DFT results

1. Sc3CoIn2 in P4/mmm, at 5 GPa: MACE-MPA-0 (machine-learned potential) volume 19.0 Å³/atom
2. TaCo3 in P6_3/mmc: DFT (PBEsol) energy of formation -0.27 eV/atom